{"compound": "trigonal TiTlSbO6", "space_group": "P312, trigonal", "method": "r²SCAN", "total (electronic + ionic) dielectric constant": 22.9}
{"compound": "cubic Na3SeO4F", "space_group": "P-43m, cubic", "method": "r²SCAN", "total (electronic + ionic) dielectric constant": 6.7}
{"compound": "monoclinic RbGeCl2F", "space_group": "Cm, monoclinic", "method": "r2SCAN+rVV10", "total (electronic + ionic) dielectric constant": 7.8}
{"compound": "trigonal ZnCaAsH", "space_group": "P3m1, trigonal", "method": "r²SCAN", "total (electronic + ionic) dielectric constant": 18.6}
{"compound": "tetragonal TaCu2LiTe4", "space_group": "P-42m, tetragonal", "method": "r²SCAN", "total (electronic + ionic) dielectric constant": 7.2}
{"compound": "rhombohedral Th2GeN2Se2", "space_group": "R-3m, rhombohedral", "method": "r²SCAN", "total (electronic + ionic) dielectric constant": 62.3}
{"compound": "cubic scandium orthovanadate", "space_group": "P-43m, cubic", "method": "r²SCAN", "total (electronic + ionic) dielectric constant": 12.9}
{"compound": "rhombohedral silver antimony disulfide", "space_group": "R-3m, rhombohedral", "method": "r2SCAN+rVV10", "total (electronic + ionic) dielectric constant": 285.2}